Ce2Pt2In (space group P4/mbm), (201) surface, ending in half a plane of In over Ce by r²SCAN → WF 3.05 eV
hexagonal Al<sub>3</sub>Zr<sub>5</sub>C(0001) surface (space group P6<sub>3</sub>/mcm, #193), top layer Zr<sub>3</sub>Al<sub>3</sub>, then Zr<sub>2</sub>C by r²SCAN → WF 4.20 eV
cubic Laves phase Ni<sub>2</sub>Zr(111) surface, top layer 3 Ni, then Zr by r²SCAN → WF 4.77 eV
Nb3S5 (space group P1), (100) surface, ending in S over S, Nb and S by r²SCAN → WF 5.14 eV
monoclinic HgAg<sub>2</sub>GeTe<sub>3</sub>S(110) surface (space group Cm, #8), top layer half a plane of Te, then Hg by r2SCAN+rVV10 → WF 5.09 eV
cubic Ga<sub>4</sub>Cr(100) surface (space group Im-3m, #229), top layer 4 Ga, then Cr by r²SCAN → WF 4.16 eV
monoclinic GaBaN(001) surface (space group C2/m, #12), top layer half a plane of Ba, then N by r²SCAN → WF 2.38 eV
cubic Al<sub>10</sub>Mn(100) surface (space group Fd-3m, #227), top layer half a plane of Al, then 2 Al by r²SCAN → WF 4.20 eV
Ge3Se4 (space group C2/m), (20-1) surface, ending in Se over Ge by r²SCAN → WF 5.05 eV
hexagonal VSi<sub>2</sub>(10-11) surface, top layer Si, then VSi by r²SCAN → WF 4.64 eV; vs experimental value: VSi2 (P6222): work function 3.2 eV (298 K)
LaSbTe (space group P4/nmm), (100) surface, ending in LaSbTe over LaSbTe by r2SCAN+rVV10 → WF 4.26 eV
trigonal Al<sub>2</sub>Cr<sub>3</sub>TiC<sub>2</sub>(10-10) surface (space group P3m1, #156), top layer Al (out of TiCrAl), then 2 Cr (out of Cr<sub>2</sub>Al) and 2 C by r²SCAN → WF 4.39 eV
orthorhombic SnMnSb(001) surface (space group Fmmm, #69), top layer half a plane of Sn, then Sb by r²SCAN → WF 4.34 eV
CaYAu2Ga4 (space group Amm2), (100) surface, ending in half a plane of CaAu over Ga by r²SCAN → WF 3.19 eV
orthorhombic ScC(210) surface (space group Pnma, #62), top layer C, then Sc by r²SCAN → WF 3.47 eV
Sc2Al (space group P63/mmc), (11-20) surface, ending in Sc2Al over Sc2Al by r²SCAN → WF 3.72 eV
monoclinic Hf<sub>2</sub>S<sub>3</sub>(33-1) surface (space group Cc, #9), top layer Hf<sub>0.5</sub>S (out of Hf<sub>2</sub>S<sub>3</sub>), then Hf<sub>1.75</sub>S<sub>2.5</sub> (out of Hf<sub>2</sub>S<sub>3</sub>) and Hf<sub>2</sub>S<sub>3</sub> by r²SCAN → WF 4.07 eV
LaCo2B2 (space group I4/mmm), (101) surface, ending in half a plane of La over Co by r²SCAN → WF 2.60 eV
LuCu5 (space group F-43m), (100) surface, ending in half a plane of Cu over 2 Cu by r²SCAN → WF 4.42 eV
Ba2YCu4O8 (space group Cmmm), (001) surface, ending in Cu4O6 over Ba2YO2 by r²SCAN → WF 6.09 eV
cubic Fe<sub>6</sub>W<sub>6</sub>C(111) surface (space group Fd-3m, #227), top layer C, then 3 Fe by r²SCAN → WF 4.32 eV
monoclinic Au<sub>2</sub>Ca<sub>5</sub>(001) surface (space group C2/c, #15), top layer CaAu, then Ca by r²SCAN → WF 2.87 eV
monoclinic Ir<sub>2</sub>Bi<sub>5</sub>O<sub>12</sub>(10-1) surface (space group C2/m, #12), top layer 2 O, then Bi by r²SCAN → WF 4.23 eV
rhombohedral Ti<sub>5</sub>Si(10-11) surface (space group R32, #155), top layer half a plane of Ti, then Ti and Ti by r²SCAN → WF 3.48 eV
tetragonal PtIrSc<sub>2</sub>(100) surface (space group P4/mmm, #123), top layer IrPt, then 2 Sc by r²SCAN → WF 4.67 eV
orthorhombic ordered TiGe<sub>1.5</sub>Si<sub>0.5</sub>(130) surface (space group C222<sub>1</sub>, #20), top layer Ti<sub>2</sub>Ge<sub>3</sub>Si, then Ti<sub>2</sub>Ge<sub>3</sub>Si by r²SCAN → WF 4.21 eV
cubic Zr<sub>3</sub>HfO(110) surface (space group Pm-3m, #221), top layer HfZrO, then 2 Zr by r²SCAN → WF 3.11 eV
pyrochlore Ru<sub>2</sub>Y<sub>2</sub>O<sub>7</sub>(110) surface, top layer half a plane of O, then half a plane of YRu, half a plane of O and YRuO<sub>3</sub> by r²SCAN → WF 4.28 eV
γ2-Al<sub>8</sub>Cr<sub>5</sub>(02-21) surface, top layer Cr, then Al by r²SCAN → WF 4.03 eV
orthorhombic Nb<sub>5</sub>Ta(010) surface (space group Cmmm, #65), top layer 2 Nb, then TaNb by r²SCAN → WF 3.57 eV
cubic Ti<sub>7</sub>SiN<sub>8</sub>(100) surface (space group Fm-3m, #225), top layer N, then Ti<sub>4</sub>N<sub>2</sub> by r²SCAN → WF 2.53 eV
La4Ge3 (space group I-43d), (211) surface, ending in La over Ge by r²SCAN → WF 2.48 eV